Calculated properties

Q: What does r2SCAN+D4 give for AgCsI2 (space group No. 129)?
A: The electron band mass is 0.41 m_e.

Task: estimate the MS0 result for Al4InN5 (space group No. 160).
Answer: electron band mass 0.33 m_e

Q: What does HSEsol give for Zn2CdMg2Te5 (space group No. 119)?
A: The electron band mass is 0.14 m_e.

Q: What does r2SCAN meta-GGA give for half-Heusler GaPtTa?
A: The electron band mass is 0.22 m_e.

Task: estimate the DFT (PBEsol) result for HfZnN2 (space group No. 166) (remark: doubtful).
Answer: electron band mass 0.49 m_e

Q: What does r2SCAN meta-GGA give for ZnK2SiTe4 (space group No. 121)?
A: The electron band mass is 0.35 m_e.

Q: What does vdW-DF-cx give for PbSrBa2Te4 (space group No. 10) (remark: doubtful)?
A: The electron band mass is 0.26 m_e.

Task: estimate the DFT (PBEsol) result for GaAlN2 (space group P3m1) (at 9 GPa).
Answer: electron band mass 0.25 m_e

Task: estimate the HSE06 hybrid DFT result for SnSrSO6 (space group No. 149).
Answer: electron band mass 0.43 m_e

Task: estimate the BEEF-vdW result for Pb4SSe2Te (space group No. 10) (remark: doubtful).
Answer: electron band mass 0.17 m_e

Task: estimate the DFT (PBEsol) result for scandium orthoniobate (space group No. 14).
Answer: electron band mass 0.68 m_e

Q: What does DFT (PBEsol) give for RbY2InS4 (space group P-6m2)?
A: The electron band mass is 0.75 m_e.

Task: estimate the HSE06 hybrid DFT result for IrAgRb2Cl6 (space group No. 87) (remark: doubtful).
Answer: electron band mass 0.54 m_e

Q: What does DFT (PBEsol) give for Al4CdZnO8 (space group No. 12)?
A: The electron band mass is 0.31 m_e.

Task: estimate the DFT (PBEsol) result for SnCd3Te4 (space group No. 121).
Answer: electron band mass 0.24 m_e

Q: What does mTASK give for AlAuHf (space group No. 216)?
A: The electron band mass is 0.39 m_e.

Q: What does r2SCAN meta-GGA give for SnHf2GeO8 (space group No. 35)?
A: The electron band mass is 0.46 m_e.

Q: What does DFT (PBEsol) give for In2Al3As3Sb2 (space group Imm2)?
A: The electron band mass is 0.05 m_e.

Q: What does MVS give for MgNaBN2 (space group No. 119)?
A: The electron band mass is 0.47 m_e.

Task: estimate the r2SCAN meta-GGA result for Cs3FrI4 (space group No. 65).
Answer: electron band mass 0.35 m_e

Task: estimate the r2SCAN meta-GGA result for Mg5Se2Te3 (space group No. 160).
Answer: electron band mass 0.23 m_e

Task: estimate the DFT-LDA result for half-Heusler BiRhHf.
Answer: electron band mass 0.20 m_e

Q: What does WC give for NbRhGe (space group F-43m)?
A: The electron band mass is 0.20 m_e.

Q: What does TM give for GaAg2BSSe3 (space group No. 1) (remark: doubtful: the cell isn't fully relaxed)?
A: The electron band mass is 0.19 m_e.

Task: estimate the HLE16 result for CuHg2GaS4 (space group I-4).
Answer: electron band mass 0.17 m_e

Q: What does DFT-LDA give for magnesium boronitride (space group No. 123) (remark: doubtful: the gap is so narrow that the bands may be inverted)?
A: The electron band mass is 0.27 m_e.

Task: estimate the WC result for PbGeSi2O8 (space group No. 71).
Answer: electron band mass 0.21 m_e

Task: estimate the DFT-LDA result for AsB3O6 (space group C2).
Answer: electron band mass 1.25 m_e

Q: What does HLE16 give for Ga2InB2As5 (space group No. 44)?
A: The electron band mass is 0.07 m_e.

Task: estimate the DFT (PBEsol) result for SnK2Cl2I4 (space group No. 12).
Answer: electron band mass 0.39 m_e

Task: estimate the r2SCAN meta-GGA result for CaKAs (space group No. 129).
Answer: electron band mass 0.27 m_e

Q: What does r2SCAN meta-GGA give for Pt2NaSe3 (space group No. 166)?
A: The electron band mass is 0.31 m_e.